First-principles data

r2SCAN predicts that B1 lanthanum monoantimonide has a −ΔE_rxn for N2 uptake of 0.51 eV per molecule and a N2 mass uptake (step 1) of 2.0 %.
r2SCAN predicts that orthorhombic ZrPd2Pt (Cmcm) has a −ΔE_rxn for N2 uptake of 1.82 eV per molecule and a N2 mass uptake (step 1) of 0.7 %.
r2SCAN gives tetragonal Mn2NiAs2 (P-4m2) a −ΔE_rxn for N2 uptake of 1.01 eV per molecule and a N2 mass uptake (step 1) of 8.8 %.
r2SCAN+rVV10 predicts that Sr2SnGe (Amm2) has a −ΔE_rxn for N2 uptake of 1.93 eV per molecule.
r2SCAN predicts that orthorhombic MgCuAs (Pnma) has a −ΔE_rxn for N2 uptake of 1.11 eV per molecule and a N2 mass uptake (step 1) of 2.3 %.
r2SCAN gives orthorhombic YPdGe (Pnma) a −ΔE_rxn for N2 uptake of 3.60 eV per molecule and a N2 mass uptake (step 1) of 1.3 %.
r2SCAN gives half-Heusler MgCuSb (F-43m) a −ΔE_rxn for N2 uptake of 1.57 eV per molecule and a N2 mass uptake (step 1) of 4.5 %.
r2SCAN predicts that orthorhombic YPtGe (Pmmn) has a −ΔE_rxn for N2 uptake of 2.50 eV per molecule and a N2 mass uptake (step 1) of 2.0 %.
r2SCAN gives Mg5Cu2As4 (P-4m2) a −ΔE_rxn for N2 uptake of 1.11 eV per molecule and a N2 mass uptake (step 1) of 3.7 %.
r2SCAN predicts that orthorhombic NbNiGe (Pnma) has a −ΔE_rxn for N2 uptake of 3.24 eV per molecule and a N2 mass uptake (step 1) of 6.2 %.
r2SCAN gives trigonal Sr2ZnTl2Sn (P3m1) a −ΔE_rxn for N2 uptake of 0.67 eV per molecule and a N2 mass uptake (step 1) of 1.8 %.